* Ag1 Au5 (#8): r2SCAN Ag 4d orbital occupancy per atom 9.9, centre of gravity of the occupied Ag 4d states with respect to the Fermi energy -4.58 eV, Au 5d orbital occupancy per atom 9.8, centre of gravity of the occupied Au 5d states with respect to the Fermi energy -4.23 eV